Calculated properties

Within DFT-r2SCAN, Au at the Σ9 (221)[1-10] symmetric tilt grain boundary in fcc Cu (one solute atom per 0.77 nm²) (remark: this method missed its lab check) is found to have a lowest segregation energy, referenced to a substitutional site in bulk Cu (negative values favour segregation) of -0.23 eV.